compound & space group & system & functional & remark & result \\
\hline
hydroxylated rutile SnO2(110), with 4.7 terminal OH and 4.7 bridging OH per nm², after replacing 2.3 OH per nm² by Cl & - & cell area 1.29 nm² & r²SCAN+rVV10 & from a provisional projection; sensitive to the slab's thickness & mean Cl-Sn ICOHP (added Cl bonded to 1 Sn) -4.83 eV; mean Cl-Sn bond order ICOBI (added Cl bonded to 1 Sn) 0.64 \\
O interstitial in amorphous In-Ga-Zn-O (In:Ga:Zn = 3:1:1) & - & at a site where it rests at charge 0 as a peroxide ion, with O bonded to In at 2.26 Å, In at 2.29 Å, In at 2.31 Å, and O bonded to In at 2.27 Å, In at 2.28 Å, Fermi level at the conduction band minimum, against ½O2 & r2SCAN & a learned potential made the glass; not checked against measurements, and a related check on crystals missed; a single hole may be bound too weakly; one site in one model & formation energy (charge -1) 0.23 eV \\
beta-MoSi2 & P6222 & interstitial H, with the pure elements as reservoirs & rev-vdW-DF2 with HSE06 band edges & an unsure finite-size correction; not checked against measurements & formation energy with Fermi level in mid gap 1.90 eV; most stable charge with Fermi level in mid gap 1 e \\
HNMe2 adsorbed on dried amorphous SiO2, with strained, exposed Si and 1.4 free OH per nm² & - & coverage 0.69 per nm², intact & r²SCAN+rVV10 & this method missed its lab check; one small patch, and a learned potential made the glass; the surface is metastable, as it has a lower form & adsorption energy (negative if bound) -1.99 eV \\